Simulation summary

compound & space group & case & method & result \\
\hline
Hf6Zr2N & Fm-3m & V_{Hf} (q = 0) defect, 36-atom cell & DFT (r2SCAN) & mean radial shift ⟨Δr⟩ of the defect's first neighbours (negative if inward) 0.074 angstrom; maximum host-atom displacement 0.074 angstrom \\
Ba2PbZr3O9 & C2 & - & DFT (r2SCAN) & E_form -3.4 eV atom⁻¹ \\